First-principles data

[RPBE on rescaled r²SCAN geometries] cubic W [Im-3m], suspended (110)-oriented film, 1.12 nm in thickness,, slab of 5 atomic layers, ordered F adlayer (7 atoms/nm²) on the top surface (remark: not checked against measurements): E_ads per F atom (vs. ½ F2, negative = exothermic, ZPE excluded) = -3.64 eV
[LC-ωPBE-D3(BJ)/SMD//B3LYP-D4] Si–Si bond cleavage in the silicon cluster model Si(OH)3-Si(OH)3 by HF2⁻ in aqueous solution, microsolvated by 3 extra waters, 1 mol/L etchant, associative route (remark: this method missed its lab check; the change with temperature is unreliable): base-10 logarithm of the per-bond Eyring rate in s⁻¹ at 80 °C and an etchant concentration of 1 mol L⁻¹ = -2.9
[r2SCAN] amorphous Ga-Zn-O with Ga:Zn = 5:1, 16 O atoms (those within 4 Å of the defect) at an O vacancy with one H 2.1 Å away (charge -1; as H on metal; the missing O was bonded to 3 Ga; the metals nearest to the vacant site are Ga at 1.5 Å, Ga at 1.7 Å, Ga at 2.5 Å, Ga at 3.5 Å and Zn at 3.5 Å) (remark: not checked against measurements; a learned potential made the glass; metals trap two of the electrons; without the cell's charged background, about 0.2 eV higher per unit of positive charge): initial-state ⟨EB(defect) − EB(no defect)⟩ for the O 1s level of the same atoms = -0.27 eV
[DD-PBE0 on HSE06 geometries] 4H-SiC [P63mc], Ti on Si's site next to interstitial O, 4H polytype, charge -1, spin 1/2, on the quasi-cubic site of Si, about Cs symmetry, nucleus: Si with 4 C at 1.87 to 1.89 Å, 5.21 Å from the atom with the most spin (remark: this charge is never the stable one; sensitive to the k-mesh; rough, as it's sensitive to the k-mesh; the isotropic part lacks core polarization): ²⁹Si a_iso = -13.5 MHz, b(²⁹Si) (A∥ = a + 2b) = -0.68 MHz
[ωB97X-D3(BJ)] gaseous TaH(NH2)2Cp2: magnitude of the dipole moment = 1.44 D
[r²SCAN+rVV10 on r²SCAN geometries] amorphous InGaZnO4 with no surface termination, recoil ejection of O from the surface, kick along the outward normal to O, 1 O-Zn and 2 O-Ga bonds to the surface, 0.90 Å below the highest atom, 1.16 nm² cell at 0 K (remark: not checked against measurements; a learned potential made the glass): unrelaxed removal energy of neutral O (all atoms fixed) = 7.41 eV
[HSE06] cubic MgO [Fm-3m], gold-on-magnesium substitution, spin state with total moment 0 μB for defect charge +3 and 1 μB for defect charge +2: mass-weighted atomic displacement between the relaxed +3 and +2 charge states = 1.54 amu^½ Å, peak atomic displacement for the +3/+2 charge-state pair = 0.22 Å
[RPBE] cubic Ni [Fm-3m], under (110)[001] shear, all other stress components relaxed: τ_true(γ = 1.4%) = 1.67 GPa, τ_true(γ = 3.5%) = 4.18 GPa, τ_true(γ = 7%) = 8.29 GPa, τ_true(γ = 10.5%) = 12.2 GPa, τ_true(γ = 14%) = 15.7 GPa
[r2SCAN] TiN(001)/monoclinic HfO2(010)/TiN(001) capacitor with excess oxygen (3.7 atoms/nm²), Hf atom (bonded to 7 O at 2.15 to 2.28 Å and 1 N at 2.19 Å; bonded to the added N; 3.1 Å into the monoclinic HfO2(010) from the electrode's outer plane) at N on O's site (2.1 Å into the monoclinic HfO2(010) from the electrode's outer plane) in a stack (remark: one small model of the interface): ground-state Bader charge of Hf = 2.70 e, number of extra electrons on the core-ionised atom in bands within approximately 1 eV of the Fermi level = 0.31
[PBEsol] single Bi atom adsorbed on monolayer 1T-ZrS2 (remark: the same calculation in r2SCAN+rVV10 missed its lab check on barriers): activation energy for adatom hopping along the easiest direction = 0.413 eV
[HSE06] α-Al2O3, fluorine-on-oxygen substitution complexed with a nitrogen-on-oxygen substitution, charge +1, spin 1/2, about C1 symmetry, nucleus: O with 4 Al at 1.85 to 2.02 Å, 2.64 Å from the atom with the most spin: oxygen-17 hyperfine interaction tensor eigenvalue closest to zero = -7.30 MHz, ¹⁷O principal hyperfine coupling constant (middle by magnitude) = -7.34 MHz, principal component of A(¹⁷O) with the largest absolute value = -27.5 MHz, core-polarisation term of the isotropic ¹⁷O HFCC = 5.18 MHz
[r²SCAN+rVV10] reconstructed hydroxylated tetragonal SrTiO3(001) with SrO termination, μ2-OH bridging two Sr plus lattice OH, after substitution of 6.6 OH/nm² by Cl, removal of one surface atom as TiCl4(g), simulation cell with a 1.21 nm² cross-section parallel to the surface (remark: not checked against measurements; a rebuilt layer, which a real surface needn't reach; an upper bound): E_rem, lowest value among the sites found, any ligands sourced from the surface = 8.51 eV
[rev-vdW-DF2] reaction iPr-amd* → CH3CH(CH3)NCCH3* + CH3CH(CH3)N* on Al/Cu-terminated θ-CuAl2(101), iPr-amd: N,N'-diisopropylacetamidinate (remark: this method missed its lab check): activation energy (Ea) relative to the adsorbed reactant state = 1.16 eV
[r²SCAN+rVV10] zinc-blende ZnS(110) with 1 ML of H2S (one per surface Zn), one-third dissociated into SH and H, band of the S-H stretch of hydrogen-bonded SH2 bonded to Zn (the lower in wavenumber of 2 such; one mode per cell) at the reacting site before the step S-H* + HfCl4 → S-HfCl3* + HCl, cell covering 1.2 square nanometres: harmonic vibrational wavenumber ν̃ = 2092 1/cm, harmonic frequency ω of the deuterated analog (D for H) = 1506 1/cm
[DD-PBE0 on HSE06 geometries] wurtzite AlN [P63mc], germanium-on-aluminum substitution complexed with a nitrogen interstitial, charge -1, spin 1/2, about Cs symmetry, nucleus: Al with 4 N at 1.87 to 1.89 Å, 4.94 Å from the atom with the most spin, mean of 2 alike (remark: this charge is never the stable one; the isotropic part lacks core polarization): ²⁷Al isotropic hyperfine coupling constant = 15.1 MHz, ²⁷Al anisotropic hyperfine constant b (A∥ = a + 2b) = 0.80 MHz
[harmonic transition-state theory on r²SCAN+rVV10//rev-vdW-DF2] cleavage of Si3H8* into SiH3SiH2SiH2* and H* on CsCl-structured RuSi(110) with Ru/Si termination and 7.2 preadsorbed Cl per nm², 0.97 nm² of surface per periodic cell (remark: the same calculation in rev-vdW-DF2 missed its lab check on clean surfaces' barriers; the barrier may be too high, as the path starts above the reactants' lowest state; the saddle has no imaginary mode on a rigid slab; the surface itself rearranges; the layer rearranges into a higher form than its reference, and a lower one may exist; any barrier to entering the layer is left out; the saddle is mainly another motion than the bond's breaking): log10(reaction probability per collision from the gas) at 300 °C, site blocking by the layer ignored = 0.0
[binary-encounter-Bethe (BEB) theory on G0W0 levels//ωB97X-D3(BJ)] gaseous InMe2(Me-amd), name: (N,N'-dimethylacetamidinato)dimethylindium (remark: not checked against measurements): kiz (Maxwellian, Te = 2 eV) = 1e-15 m³/s, kiz (Maxwellian, Te = 3 eV) = 6.8e-15 m³/s, kiz (Maxwellian, Te = 5 eV) = 4e-14 m³/s, kiz (Maxwellian, Te = 10 eV) = 1.9e-13 m³/s
[r²SCAN on HSE06 geometries] HfZrO4 [Pc], W on Hf's site next to a vacancy of O, polar orthorhombic phase, Hf and Zr in alternate (001) planes, charge -1, spin 1/2, on the O site with 1 Hf and 2 Zr at a mean 2.11 Å, about C1 symmetry, nucleus: Zr with 7 O at 2.03 to 2.32 Å, 3.44 Å from the atom with the most spin (remark: hardly checked against measurements for such a metal; this charge is never the stable one; the ground state is unsure; the isotropic part lacks core polarization; in a test radical the isotropic part was over 25% off the all-electron value): axial hyperfine parameter b of ⁹¹Zr (defined by A∥ = a + 2b) = 0.38 MHz
[LAK on r²SCAN geometries] 3C-SiC (F-43m) with O on 3.12% of the C sites (1.5×10²¹ cm⁻³), periodic array of neutral dopants, at the undoped r2SCAN lattice, site symmetry 3m, no spin-orbit coupling (remark: not checked against measurements; another form is close in energy, and other methods may prefer it): Fermi level referenced to the CBM in the charged, jellium-compensated undoped cell with as many conduction electrons = 0.952 eV
[harmonic transition-state theory on RPBE//rev-vdW-DF2] conversion of adsorbed HCOOH to adsorbed HCOO plus adsorbed hydrogen on Ru(0001) covered beforehand by 1.3 DMPD per nm², 1.59 nm² cell, dmpd: 2,4-dimethylpentadienyl: log10 of the forward rate constant in s⁻¹ at 200 °C = 11.9, log10 of the forward rate constant in s⁻¹ at 300 °C = 12.2, log10 of the forward rate constant in s⁻¹ at 400 °C = 12.4, 300 °C reverse rate constant per site at unit coverages, log10(k/s⁻¹) = 4.1
[harmonic transition-state theory on r²SCAN+rVV10//rev-vdW-DF2] H abstraction step Mo(N(CH3)2)4* → Mo(CH3NCH2)(N(CH3)2)3* + H* on molybdenum(110) at a NH precoverage of 9.1 nm⁻², 1.75 nm² of surface per periodic cell (remark: the same calculation in rev-vdW-DF2 missed its lab check on clean surfaces' barriers; the layer has a lower arrangement that the search missed; the layer rearranges into a higher form than its reference, and a lower one may exist; may be too fast, as any rise to the separated fragments isn't counted): log10(reaction probability per collision from the gas) at 300 °C, site blocking by the layer ignored = -0.1
[LAK on r²SCAN geometries] amorphous Ga2O3, O atom (bonded to 3 Ga at 1.87 to 1.95 Å), defect-free, quenched sample 5 (remark: such values missed their lab check; a learned potential made the glass): ¹⁷O QCC (C_Q) = 5.28 MHz
[LDA] zinc-blende-type AlN alloyed with Sb at a cation fraction of 8.33%, fully relaxed, single Al44Sb4N48 SQS (remark: the same calculation in HSE06 missed its lab check): calculated energy gap (counting any defect levels) = 0.55 eV
[r²SCAN+rVV10] GaSb(110) clean surface, reaction H2Se(g) → SeH* + H* (dissociative adsorption; SeH goes to the Ga atom and H to the Sb atom) at two bonded surface atoms (bare Ga and bare Sb), cell cross-section 1.58 nm² parallel to the surface: d(Se–Ga) at the TS (bond formed) = 2.51 Å, d(H–Sb) at the TS (bond formed) = 1.89 Å, R(Se-H) in the transition-state geometry, bond broken = 2.02 Å, lower bound on the magnitude of the imaginary frequency at the transition state = 708 1/cm
[r²SCAN+rVV10] Ba-substituted Pbca HfO2 (antipolar orthorhombic), Ba/(all cations) = 6.25%, compensating O vacancy site fraction = 3.12%, Hf30Ba2O62 SQS supercell, one configuration, matched to the polar phase's (001) plane at -2% biaxial strain, own lowest-energy orientation (remark: not checked against measurements): energy difference from the polar Pca2_1 film, E − E_film(Pca2_1) = -56.3 meV per formula unit
[PW6B95-D3(BJ)//ωB97X-D3(BJ)] product complex for the gas-phase ligand-exchange reaction NbHF4 + AlH3 → NbH2F3 + AlH2F, multiplicity = 1 (remark: not checked against measurements): enthalpy relative to the separated reactants at 298 K = -171.2 kJ mol⁻¹
[HSE06] wurtzite GaN [P63mc], B on Ga's site next to interstitial Be, in its lowest form at each charge (remark: not checked against measurements): trace of the relaxation volume tensor for q = +2, EF at the VBM = -1.8 Å³, ΔV_rel (q = +2, EF = EC) = 10.4 Å³, change in formation energy per unit tensile biaxial strain in the (001) plane for charge state +2 with the Fermi level at the valence band maximum = -46 meV/%, lowest slope of formation energy vs. tensile strain among defect orientations, uniaxial stress along [100], charge +2, Fermi level at the valence band maximum = -44 meV/%, maximum strain derivative of the defect formation energy over orientations, uniaxial tension along [100], charge state +2, Fermi level at the VBM = 41 meV/%
[ωB97X-D3(BJ)] transition state of the gas-phase protolysis ScCp3 + N2H4 → Sc(NH2NH)Cp2 + CpH, singlet channel, step 1 out of 2: absolute value of the imaginary frequency = 59 1/cm, Hirshfeld charge of the first reactant fragment = -0.30 e
[rev-vdW-DF2 on r²SCAN+rVV10 geometries] one calcium atom on an unsupported 1T-phase HfS2 monolayer with one sulfur vacancy on the upper side (remark: the same calculation in r2SCAN+rVV10 missed its lab check): energy of the transition state for crossing the sheet, with the free atom as zero = -0.30 eV, ΔETS for passing through the sheet (ref. adatom on pristine sheet) = 3.17 eV
[HSE06] diamond-cubic Ge, substitutional copper atom, at the measured lattice, charge -2, spin 1/2, about Cs symmetry, nucleus: Ge with 4 Ge at 2.45 to 2.46 Å, 2.46 Å from the atom with the most spin, mean of 2 alike (remark: probably depends on the cell's size; sensitive to the k-mesh; the isotropic part lacks core polarization): ⁷³Ge A-tensor principal component with the smallest absolute value = -4.44 MHz, intermediate-magnitude principal value of the ⁷³Ge hyperfine tensor = -4.98 MHz, principal ⁷³Ge HFCC of greatest magnitude = -9.65 MHz
[r²SCAN ΔSCF on r²SCAN+rVV10 geometries] pristine NiSi(010) in the Pnma setting with b as the smallest lattice parameter, Cl atom (in Cl4W; bonded to W) of reacted WCl5 (split into Cl4W (on Ni and Si) and Cl (on Si)), surface coverage 0.89 nm⁻² (remark: its lab check passed, but had no case like this; the thin slab distorts; the surface is metastable, as it has a lower form; other products may be lower; a charge-transfer final state, so the main line may lie higher): EB(Cl 2p3/2) (EF = 0, calibrated to one experimental line) = 198.31 eV
[HSE06] zinc-blende GaAs [F-43m], Ga on As's site next to a vacancy of As, in its lowest form at each charge: ΔEf (q = -1, EF = E_VBM) at a hydrostatic volume change ΔV/V0 = -1.5% = -38 meV, ΔEf (q = -1, EF = E_VBM) at a hydrostatic volume change ΔV/V0 = +1.5% = 18 meV, change in defect formation energy at -2% biaxial strain in the (001) plane, most favorable orientation, charge state -1, Fermi level at the VBM = -268 meV, change in defect formation energy at +2% biaxial strain in the (001) plane, most favorable orientation, charge state -1, Fermi level at the VBM = -233 meV, formation enthalpy change of the defect in charge state -1 with uniaxial loading along [110] to -1% strain, preferred orientation, Fermi energy at the valence-band edge = -153 meV, formation enthalpy change of the defect in charge state -1 with uniaxial loading along [110] to +1% strain, preferred orientation, Fermi energy at the valence-band edge = -67 meV